First-principles data

BEEF-vdW gives Ta$_4$WPd$_3$Se in P4/nmm (compare: mixture) an energy of formation ΔE$_f$ at the BEEF-vdW level of -0.330 eV per atom, a σ(ΔE$_f$) over the BEEF-vdW ensemble of 0.052 eV per atom, an ensemble uncertainty of the reaction energy for formation from the competing phases of 7 meV/atom and a share of ensemble functionals that energetically favor it over the mixture of competing phases of 0.00 %.

BEEF-vdW gives Ca$_5$Sm$_2$Rh in R-3m (compare: mixture) an energy of formation ΔE$_f$ at the BEEF-vdW level of -0.172 eV per atom, a σ(ΔE$_f$) over the BEEF-vdW ensemble of 0.060 eV per atom, an ensemble uncertainty of the reaction energy for formation from the competing phases of 23 meV/atom and a share of ensemble functionals that energetically favor it over the mixture of competing phases of 2 %.